Simulation summary

Formula	System	Theory	Remark	Result
tetragonal (P42/nmc) Hf0.5Zr0.5O2 with Al on 6.25% of the cation sites and Ta on 6.25% of the cation sites	clamped to the polar phase's (001) plane at 0% biaxial strain, in its own lowest orientation, one quasi-random Hf14Zr14Al2Ta2O64 cell	DFT (LDA)	the same calculation in r2SCAN+rVV10 missed its lab check; the tetragonal cell is distorted, and is tetragonal only on average	mean static dielectric constant at fixed strain 32.9; out-of-plane static permittivity at fixed strain, fourfold axis in plane 38.1; smallest principal component of the clamped static dielectric tensor 18.9; middle principal static relative permittivity at fixed strain 37.7; greatest principal value of the static relative permittivity tensor at zero strain change 41.9
yttrium and hydrogen co-doped monoclinic HfO2 (P21/c) with cation-site and anion-site dopant fractions of 6.25% and 3.12% respectively	cell and ions relaxed to zero stress, single Hf30Y2O62H2 SQS cell	DFT (LDA)	-	mean static dielectric constant at fixed strain 17.0; smallest principal component of the clamped static dielectric tensor 14.1; middle principal static relative permittivity at fixed strain 17.7; greatest principal value of the static relative permittivity tensor at zero strain change 19.2
monoclinic P21/c ZrO2 co-doped with La (12.5%) and W (6.25%) on the cation sublattice	cell and ions relaxed to zero stress, single Zr26La4W2O64 SQS cell	DFT (PBEsol)	the monoclinic phase is strongly distorted	mean static dielectric constant at fixed strain 27.4; smallest principal component of the clamped static dielectric tensor 20.7; middle principal static relative permittivity at fixed strain 28.3; greatest principal value of the static relative permittivity tensor at zero strain change 33.3
anatase TiO2:In,H (1 In replacing Ti, 1 interstitial H, 16-formula-unit cell)	lowest-energy ordering among those searched, stress-free, space group Pm, ideal anatase axes with a ≤ b, single domain at 0 K, strain fixed	DFT (PBEsol)	the same calculation in r2SCAN+rVV10 missed its lab check; the cell is polar, so this may be a frozen ferroelectric's response	mean static dielectric constant ε0 60.9; static k-value in the a direction 88.1; static dielectric tensor component εbb 66.2; static relative permittivity along the c axis 28.3
Y-doped rutile TiO2 with 1 Y replacing Ti and 1 interstitial Li per 16 formula units	lowest-energy configuration found, relaxed to zero stress, space group P1, ideal rutile axes with a ≤ b, single domain at 0 K and constant strain	DFT (PBEsol)	the same calculation in r2SCAN+rVV10 missed its lab check; the rutile cell can't hold a distortion that may lower it; undoped rutile TiO2 comes out much too soft	mean static dielectric constant ε0 168; static k-value in the a direction 117; static dielectric tensor component εbb 115; static relative permittivity along the c axis 271
rock-salt MgO with 2 Al for Mg and 2 N for O in 16 formula units	lowest arrangement found, stress-free, space group Fmmm, pseudocubic axes a ≤ b ≤ c, single domain at 0 K and fixed strain	DFT (LDA)	the same calculation in r2SCAN+rVV10 missed its lab check; r2SCAN+rVV10 misses the rise in permittivity seen in real (Be,Mg)O films	mean static dielectric constant ε0 11.8; static k-value in the a direction 11.7; static dielectric tensor component εbb 11.7; static relative permittivity along the c axis 11.9
polar orthorhombic (Pca21) HfO2 with Si on 3.12% of the cation sites and Ce on 3.12% of the cation sites	cell and ions relaxed to zero stress, single Hf30SiCeO64 SQS cell	hybrid DFT (HSE06)	-	mean static dielectric constant at fixed strain 24.0; κ along the long axis a (static, fixed strain) 20.1; ε22^S (static) 28.1; κ along the polar axis c (static, fixed strain) 23.7
perovskite BaTiO3:Ta,N (1 Ta_Ti + 1 N_O per 8 f.u.)	most stable arrangement identified, unstressed, Cm (No. 8), pseudo-cubic frame a ≤ b ≤ c, mechanically clamped monodomain at 0 K	r²SCAN+rVV10 with PBEsol's Born charges and ε∞	this method missed its lab check; the cell is polar, so this may be a frozen ferroelectric's response	mean static dielectric constant ε0 50.9; static k-value in the a direction 56.1; static dielectric tensor component εbb 56.1; static relative permittivity along the c axis 40.3
monoclinic P21/c ZrO2 with 12.5% cation-site Al doping and 3.12% of O sites vacant for charge compensation	epitaxially strained to the (001) plane of the polar phase at 0% biaxial strain, in its own lowest-energy orientation, single Zr28Al4O62 SQS	DFT (PBEsol)	not checked against measurements	mean static dielectric constant at fixed strain 20.0; static permittivity normal to the film at fixed strain, with its long axis along the film's normal and its twofold axis in the film's plane 17.1; average high-frequency dielectric constant ε∞ 5.08; smallest principal component of the clamped static dielectric tensor 17.1; middle principal static relative permittivity at fixed strain 21.2; greatest principal value of the static relative permittivity tensor at zero strain change 21.7
monoclinic P21/c ZrO2 co-doped with Zn (6.25%) and Mo (6.25%) on the cation sublattice	cell and ions relaxed to zero stress, single Zr28Zn2Mo2O64 SQS cell	DFT (r2SCAN)	-	mean static dielectric constant at fixed strain 22.4; smallest principal component of the clamped static dielectric tensor 18.0; middle principal static relative permittivity at fixed strain 24.0; greatest principal value of the static relative permittivity tensor at zero strain change 25.3
polar orthorhombic ZrO2 with Sn substituting for 6.25% of the cations	(001) film, in-plane biaxial strain -2%, a single quasi-random Zr30Sn2O64 configuration	DFT (PBEsol)	not checked against measurements	mean static dielectric constant at fixed strain 24.2; low-frequency dielectric constant along the growth direction at constant strain 26.5; average high-frequency dielectric constant ε∞ 5.51; κ along the long axis a (static, fixed strain) 20.8; ε22^S (static) 25.3; κ along the polar axis c (static, fixed strain) 26.5
polar orthorhombic (Pca21) ZrO2 with Ge on 6.25% of the cation sites and Ce on 6.25% of the cation sites	stress-free, one quasi-random Zr28Ge2Ce2O64 cell	DFT (LDA)	linear only in small fields	mean static dielectric constant at fixed strain 32.1; κ along the long axis a (static, fixed strain) 22.2; ε22^S (static) 30.5; κ along the polar axis c (static, fixed strain) 43.6